{"compound": "layer of adsorbed NH3 on the Al/Cu-terminated (101) facet of θ-CuAl2", "system": "supercell area of 1.41 nm²", "method": "harmonic free energies on rev-vdW-DF2", "remark": "not checked against measurements; rough, and ignores reactions", "equilibrium surface coverage at 200 °C under 10 Pa of NH3 [per nm²]": 0.0, "equilibrium surface coverage at 300 °C under 10 Pa of NH3 [per nm²]": 0.0, "equilibrium surface coverage at 400 °C under 10 Pa of NH3 [per nm²]": 0.0}